Simulation summary

We ran MACE-MPA-0 (machine-learned potential) on Al2 As1 P1 (R3m) and found that its bulk modulus is 91 GPa.